DFT results

When LaPdSb [F-43m] is calculated with r2SCAN+rVV10, the G-modulus is 36.4 GPa, the E is 95.7 GPa, the ν is 0.32, the crystallographic density Dx is 7.76 g/cm³, the bulk modulus B is 86.4 GPa and the universal anisotropy index (5G_V/GR + KV/KR − 6) is 0.31.